Computed values

InKP2S7 in C2, under biaxial strain of +3% in the (010) plane by DFT-r2SCAN => effective mass of electrons 1.30 m_0